Calculated properties

Compound  Space group  Case  Theory  Remark  Result
3C-SiC  -  H–C complex (H(i)–C(Si)), in its lowest form at each charge  hybrid DFT (HSE06)  not checked against measurements  relaxation volume (charge +1, Fermi level at the valence band top) -3.7 Å³; relaxation volume (charge +1, Fermi level at the conduction band bottom) -4.1 Å³; slope of the formation energy with tensile biaxial strain in the (001) plane (charge +1, Fermi level at the valence band top) 71 meV/%; slope of the formation energy with tensile strain under uniaxial stress along [110] (charge +1, Fermi level at the valence band top, minimum over orientations) -41 meV/%; slope of the formation energy with tensile strain under uniaxial stress along [110] (charge +1, Fermi level at the valence band top, maximum over orientations) 116 meV/%
hexagonal AlN  P6_3mc  wurtzite structure, in shear on (0001) along [1-100], other stresses relaxed  DFT (r2SCAN)  -  strain energy (at 21% shear strain) 156.8 meV/atom; strain energy (at 24.5% shear strain) 205.0 meV/atom; strain energy (at 28% shear strain) 255.3 meV/atom; strain energy (at 31.5% shear strain) 305.9 meV/atom; strain energy (at 35% shear strain) 352.1 meV/atom
clean Ru(0001) surface  -  C atom (in CH3; bonded to 3 H, and to 3 Ru of the surface) of reacted SiMe3(NHSiMe3) (split into C5H16NSi2 (on Ru) and CH3 (on Ru)), coverage 0.99 per nm²  PBEsol ΔSCF on r²SCAN+rVV10 geometries  its lab check passed, but had no case like this; other products may be lower  core-level C 1s binding energy (from the Fermi level, calibrated to one measured line) 284.65 eV
AlAs  -  Ge atom occupying an As lattice site (GeAs), charge -1  DFT (PBEsol)  -  distance from Ge to Al (the 4 nearest Al) 2.42 Å; stretching force constant between Ge and Al (the 4 nearest Al) 7.2 eV/Å²
WF6 on beta-Si3N4 (0001) having 6.0 OH/nm² plus 6.0 NH/nm²  -  coverage 0.67 per nm², intact  HSE06-D3//r²SCAN+rVV10  not checked against measurements; the surface is metastable, as it has a lower form; a bond of the surface opens  adsorption energy (negative if bound) -0.60 eV
amorphous Al2O3 with 7.2 F per nm²  -  reaction Al* + 3 F* + H(Me2amd)(g) → Al vacancy + AlF2(Me2amd)(g) + HF(g) (Me2amd = N,N'-dimethylacetamidinate) at a top Al atom (originally bonded to 2 O and 2 F), 1.11 nm² cell  r²SCAN+rVV10  this method missed its lab check on which materials etch; one patch of a glass that a learned potential made; the surface is metastable, as it has a lower form  overall reaction energy per atom removed 2.91 eV
low-density a-InGaZnO4 model with ρ = 5.24 g·cm⁻³  -  In atom (bonded to 5 O; 3.85 Å from the defect) at interstitial H (charge +1; as a hydroxyl; nearest metals Ga at 2.4 Å, Zn at 2.5 Å, In at 2.9 Å, Zn at 2.9 Å and Zn at 3.0 Å)  HSE06 on r²SCAN geometries  such values missed their lab check, which had only other elements; a learned potential made the glass; includes a lasting rearrangement of the glass  quadrupole coupling C_Q of ¹¹⁵In 205 MHz
a free-standing (110) film of 5 cation layers cut from polar orthorhombic (Pmn21) HfO2  -  indexed on a 3.4 × 5.1 × 3.8 Å cell, with 2 H2O taken up on each face per 47 Å² cell  LDA on r²SCAN+rVV10 geometries  the same calculation in r2SCAN+rVV10 missed its lab check  surface energy (mean of both faces, relative to the crystal and free H2O at 0 K) 0.28 J/m²; energy change from the bare film (per H2O taken up, negative if favorable) -1.887 eV
orthorhombic TiSi2  Fddd  Ga diffusing by the vacancy mechanism, on Si's site, paired with a vacancy of Si, axes a < b < c, rich limits set by the pure elements or spontaneous vacancies, ignoring other compounds  optB86b-vdW on r²SCAN geometries  the same calculation in r2SCAN missed its lab check; diffusion in real samples may be far faster  activation energy of diffusion with equilibrium vacancies (Ti-rich) 2.21 eV; activation energy of diffusion with equilibrium vacancies (Si-rich) 3.03 eV
reaction Cu(P(CH3)3)(acac)(g) + 3/2 [AlI3]2(g) + 7/2 H2(g) → CuAl2(s) + Al(acac)I2(g) + P(CH3)3(g) + 7 HI(g)  -  acac: acetylacetonate  optB88-vdW//rev-vdW-DF2  this method missed its lab check, putting depositions too far uphill  electronic reaction energy 5.44 eV; reaction free energy with each gas at 1 bar (200 °C) 3.11 eV; reaction free energy with each gas at 1 bar (300 °C) 2.69 eV; reaction free energy with each gas at 1 bar (400 °C) 2.27 eV
rhombohedral GeTe  R3m  polar rhombohedral structure, in tension along [0001], other stresses relaxed  DFT (r2SCAN)  -  volume change (at 8.8% tensile strain) 6.0 %; volume change (at 10% tensile strain) 6.8 %; volume change (at 11% tensile strain) 7.4 %; volume change (at 12.5% tensile strain) 8.4 %; volume change (at 15% tensile strain) 10.0 %
Al2O3 on InGaZnO4 (both amorphous)  -  O atom (bonded to 1 Ga at 1.87 Å, 2 Zn at 2.04 to 2.17 Å and 1 In at 2.17 Å; 3.5 Å from the defect's centre; 4.1 Å into the amorphous InGaZnO4 from the interface) at interstitial H (charge +1; 4.7 Å into the amorphous InGaZnO4 from the interface) in a stack  r²SCAN ΔSCF on HSE06 geometries  atoms' shifts narrowly missed their lab check; one small model of the interface; includes a wider rearrangement of the stack; not converged with the cell's size  core-level O 1s binding-energy shift (relative to the mean line inside the amorphous InGaZnO4 without the defect) 1.02 eV